At the r2SCAN+SOC level, NbAuZn2 [Cmmm] shows an average volume per atom of 15.7 Å³ per atom.

At the MACE-MPA-0 (machine-learned potential) level, BaIn2TeSe3 [C2] shows a highest zone-center phonon frequency of the computed cell of 215.8 cm^-1 and a mixing energy relative to BaIn2Te4 and BaIn2Se4 in the I422 structure of 13.48 meV/atom.

According to r²SCAN, TiMo2Si2C5 [R3m] (biaxially strained by +2% in the (0001) plane) has an average volume per atom of 12.1 Å³ per atom.

According to HSE03, CdCuOS [P4/nmm] (remark: doubtful: it relaxed to a cell whose proportions differ from the given one's by over 8%) has an average DOS within approximately ±0.2 eV of the Fermi level of 0.166 states/eV per atom.

According to r2SCAN+rVV10, Sr3In [P4/mmm] has an average DOS within approximately ±0.2 eV of the Fermi level of 0.873 states/eV per atom and a mean magnitude of the group velocity on the Fermi surface of 4.082 10⁵ m/s.

At the vdW-DF-C09 level, Ni6SiAs [P4/mmm] (remark: doubtful: the average over energy may be far from the value at the Fermi level itself, and can even change the other way) shows an average DOS within approximately ±0.2 eV of the Fermi level of 0.614 states/eV per atom.

According to HSE06, In4NAs3 [R3m] (biaxially strained by -2.4% in the (0001) plane) has an average volume per atom of 24.2 Å³ per atom.

At the MACE-MPA-0 (machine-learned potential) level, Sr2AuCu [R3m] shows an elastic constant C44 of 7.33 GPa, a Poisson's ratio (Voigt–Reuss–Hill average) of 0.293, a polycrystalline longitudinal sound velocity of 2.561 km s⁻¹, a v_t (polycrystal) of 1.387 km s⁻¹ and a Debye characteristic temperature from elastic data of 141.6 K.